Computed values

Crystal; Symmetry; Case; Method; Result
MoNiAu2(110); P4mm, tetragonal; film thickness 3.9 Å; DFT (PBEsol); density of states within about 0.2 eV of the Fermi level 0.819 states/eV per atom
In6GaTe4Se3; Cm, monoclinic; neutral Se_Te center (site 2 of 4), 42-atom supercell, referenced to the pure elements; SevenNet-0 (machine-learned potential); formation energy -0.28 eV
Sr4CuAg3Zn2; Cm, monoclinic; -; DFT (PBEsol); bulk modulus 34 GPa
Ba2AgSbO6; I4/m, tetragonal; -; HSE06 hybrid DFT; volume 14.5 Å³ per atom
LaYGa2Al2; P-3m1; neutral Al vacancy, 24-atom cell; r2SCAN meta-GGA; "mean outward shift of the defect site's first shell of neighbours -0.090 Å; largest shift of a host atom 0.090 Å"
Ca2Mg2Cu; -; (11-20)-oriented film, ≈8-Å-thick layer, indices in the ordered crystal's lattice basis; HSE06 hybrid DFT; calculated band gap 0.00 eV
PdAl3; Pnma, orthorhombic; neutral V_Pd center, supercell of 32 atoms; SCAN+rVV10; density of states within about 0.4 eV of the Fermi level 0.294 states/eV per atom
Sr2Ni6Sn; C2/m, monoclinic; -; PET-OMat-S (machine-learned potential); formation energy -0.03 eV per atom